## Heusler Cu2TiIn [Fm-3m, cubic]
r2SCAN results
max. phonon frequency: 251 cm⁻¹
centroid of the phonon DOS: 153 cm⁻¹
Debye temp. (from avg. phonon frequency): 294 K
largest gap in the phonon spectrum: 14 cm⁻¹
zero-point vibrational energy: 28.5 meV/atom
specific heat at constant volume at 298 K: 0.327 J/(g K)

## Ba2S3 [I41md]
r2SCAN+rVV10 results
max. phonon frequency: 479 cm⁻¹
centroid of the phonon DOS: 155 cm⁻¹
Debye temp. (from avg. phonon frequency): 297 K
largest gap in the phonon spectrum: 219 cm⁻¹
zero-point vibrational energy: 28.8 meV/atom
specific heat at constant volume at 298 K: 0.316 J/(g K)

## Ca2V2O7 [C2/m, monoclinic]
r2SCAN results
max. phonon frequency: 993 cm⁻¹
frequency of the uppermost LO branch as q → 0: 993 cm⁻¹
centroid of the phonon DOS: 383 cm⁻¹
Debye temp. (from avg. phonon frequency): 735 K
largest gap in the phonon spectrum: 246 cm⁻¹
zero-point vibrational energy: 71.3 meV/atom

## ZrGa [I41/amd]
r2SCAN results
max. phonon frequency: 254 cm⁻¹
centroid of the phonon DOS: 168 cm⁻¹
Debye temp. (from avg. phonon frequency): 322 K
largest gap in the phonon spectrum: 0 cm⁻¹
zero-point vibrational energy: 31.2 meV/atom
specific heat at constant volume at 298 K: 0.292 J/(g K)